Simulation summary

Q: What does rev-vdW-DF2 give for NH₂ on the methylcyclopentadienyl-modified Ir(211) slab (initial MeCp surface density 1.6 per nm²) (1.82 nm² cell)?
A: The d(N_ads–Ir_surf), shortest is 2.09 Å and the N–H bond distance in the adsorbate is 1.02 Å.